According to r2SCAN meta-GGA, CaCoRuB<sub>2</sub> [I-4m2, No. 119] (remark: metallic, and in good metals electrons carry most of the heat) has a bulk over shear modulus of 1.66, a longitudinal sound speed of 5.54 km/s, a transverse sound speed of 3.20 km/s, a mean sound speed of 3.55 km/s, a Debye temperature of 438 K and a minimum lattice thermal conductivity of 1.1 W/(m K).

According to r2SCAN+U, inverse trirutile Cr<sub>2</sub>WO<sub>6</sub> [P4<sub>2</sub>/mnm, No. 136] has a bulk over shear modulus of 2.03, a longitudinal sound speed of 7.53 km/s, a transverse sound speed of 4.11 km/s, a mean sound speed of 4.58 km/s, a Debye temperature of 625 K and a minimum lattice thermal conductivity of 1.8 W/(m K).

At the r2SCAN+rVV10 level, SrAgSbSe<sub>3</sub> [P2<sub>1</sub>/m, No. 11] shows a bulk over shear modulus of 2.09, a longitudinal sound speed of 3.48 km/s, a transverse sound speed of 1.88 km/s, a mean sound speed of 2.10 km/s, a Debye temperature of 211 K and a minimum lattice thermal conductivity of 0.46 W/(m K).

At the r2SCAN+U level, Ti<sub>2</sub>V<sub>4</sub>O<sub>9</sub> [P-3c1, No. 165] shows a bulk over shear modulus of 2.18, a longitudinal sound speed of 8.41 km/s, a transverse sound speed of 4.49 km/s, a mean sound speed of 5.01 km/s, a Debye temperature of 686 K and a minimum lattice thermal conductivity of 2.0 W/(m K).

According to r2SCAN+rVV10, C<sub>15</sub>H<sub>18</sub>N<sub>2</sub> [P-1, No. 2] has a bulk over shear modulus of 2.20, a longitudinal sound speed of 3.83 km/s, a transverse sound speed of 2.04 km/s, a mean sound speed of 2.27 km/s, a Debye temperature of 331 K and a minimum lattice thermal conductivity of 1.0 W/(m K).

At the r2SCAN meta-GGA level, Mg5Cu [P4/mmm] (remark: metallic, and in good metals electrons carry most of the heat) shows a bulk over shear modulus of 1.91, a longitudinal sound speed of 5.53 km/s, a transverse sound speed of 3.07 km/s, a mean sound speed of 3.42 km/s, a Debye temperature of 375 K and a minimum lattice thermal conductivity of 0.88 W/(m K).

At the r2SCAN meta-GGA level, ZrRh<sub>2</sub>Au [P4/mmm, No. 123] (remark: metallic, and in good metals electrons carry most of the heat) shows a bulk over shear modulus of 2.13, a longitudinal sound speed of 5.16 km/s, a transverse sound speed of 2.77 km/s, a mean sound speed of 3.10 km/s, a Debye temperature of 366 K and a minimum lattice thermal conductivity of 0.94 W/(m K).

According to r2SCAN meta-GGA, Mg<sub>7</sub>Ni<sub>2</sub>In<sub>2</sub> [Immm, No. 71] (remark: metallic, and in good metals electrons carry most of the heat) has a bulk over shear modulus of 1.94, a longitudinal sound speed of 4.86 km/s, a transverse sound speed of 2.69 km/s, a mean sound speed of 3.00 km/s, a Debye temperature of 333 K and a minimum lattice thermal conductivity of 0.79 W/(m K).

According to r2SCAN+rVV10, MnInAlSe<sub>4</sub> [I-4, No. 82] has a bulk over shear modulus of 2.10, a longitudinal sound speed of 3.62 km/s, a transverse sound speed of 1.95 km/s, a mean sound speed of 2.18 km/s, a Debye temperature of 218 K and a minimum lattice thermal conductivity of 0.47 W/(m K).

At the r2SCAN meta-GGA level, LaY<sub>2</sub>Ag<sub>4</sub>Sn<sub>4</sub> [Immm, No. 71] (remark: metallic, and in good metals electrons carry most of the heat) shows a bulk over shear modulus of 1.91, a longitudinal sound speed of 4.13 km/s, a transverse sound speed of 2.29 km/s, a mean sound speed of 2.55 km/s, a Debye temperature of 264 K and a minimum lattice thermal conductivity of 0.58 W/(m K).

According to r2SCAN meta-GGA, Sr<sub>5</sub>Ru<sub>2</sub>N<sub>7</sub> [P-1, No. 2] has a bulk over shear modulus of 2.04, a longitudinal sound speed of 4.98 km/s, a transverse sound speed of 2.71 km/s, a mean sound speed of 3.02 km/s, a Debye temperature of 348 K and a minimum lattice thermal conductivity of 0.87 W/(m K).

According to r2SCAN meta-GGA, epsilon-silver vanadium oxide has a bulk over shear modulus of 2.63, a longitudinal sound speed of 5.28 km/s, a transverse sound speed of 2.65 km/s, a mean sound speed of 2.97 km/s, a Debye temperature of 387 K and a minimum lattice thermal conductivity of 1.1 W/(m K).